Calculated properties

When BaSr2Mg3O6 in C2 (+3% shear strain between [100] and [010]) is calculated with DFT (PBEsol), the orientationally averaged effective hole mass (harmonic average) is 2.858 m₀, the energy relative to the unstrained structure is 1.746 meV/atom and the tangential stress is 1.191 GPa.
We ran TASK on AgKO2 in Pmmm and found that its orientationally averaged effective hole mass (harmonic average) is 1.833 m₀.
We ran MVS on sodium yttrium oxide in R-3m (remark: doubtful) and found that its orientationally averaged effective hole mass (harmonic average) is 1.173 m₀.
We ran v2-sregTM on cubic perovskite sodium niobate (remark: doubtful) and found that its orientationally averaged effective hole mass (harmonic average) is 1.596 m₀.
When Zn5MgSTe3Se2 in Pm is calculated with DFT (PBEsol), the orientationally averaged effective hole mass (harmonic average) is 0.233 m₀.
When HfBi2PbO6 in R3 is calculated with DFT (PBEsol), the orientationally averaged effective hole mass (harmonic average) is 1.000 m₀.
When AlB6P7 in R3 is calculated with r2SCAN meta-GGA, the orientationally averaged effective hole mass (harmonic average) is 0.288 m₀.
When MgCdHg2Te4 in R3m is calculated with HLE17, the orientationally averaged effective hole mass (harmonic average) is 0.147 m₀.
When C16H28CuN2O2 in C2/c (biaxially strained by -2.25% in the (100) plane) is calculated with rVV10 (remark: doubtful), the orientationally averaged effective hole mass (harmonic average) is 5.705 m₀.
When KInBr3 in R3 (on the lattice of KInCl3) is calculated with r2SCAN+D3(BJ), the orientationally averaged effective hole mass (harmonic average) is 0.996 m₀.
When TlNa2PSe4 in I-42m (with the lattice vectors of Na2TlPS4) is calculated with DFT (PBEsol), the orientationally averaged effective hole mass (harmonic average) is 0.517 m₀.
When Pb2FeC6P6 in P-3 is calculated with HISS (remark: doubtful), the orientationally averaged effective hole mass (harmonic average) is 1.091 m₀.